Calculated properties

Task: estimate the result of a mean-field microkinetic model on RPBE//rev-vdW-DF2 (worse than guessing on published processes) for thermal ALD of Ru on Ru(10-11) from RuCp2, then O3, then H2 (doses: 10 Pa for 2 s then 100 Pa for 10 s then 100 Pa for 10 s, with 5 s purges) (remark: this model missed its lab check; the model has no sink for the precursor's carbon, so any that stays limits growth; etching; that may be false, as this functional puts deposition too far uphill; etching may be this functional's error).
Answer: net Ru growth per cycle (400 °C) -0.47 atoms/nm²